DFT results

perovskite BaTiO$_3$:Ca,Hf (4 Ca_Ba + 4 Hf_Ti per 8 f.u.), one quasi-random cell, stress-free; r2SCAN+rVV10 (remark: not checked against measurements; the perovskite cell's tilts and polarity may come from its cation order); energy of formation from the perovskites, 0.5 BaTiO$_3$ + 0.5 CaHfO$_3$ 194.9 meV per formula unit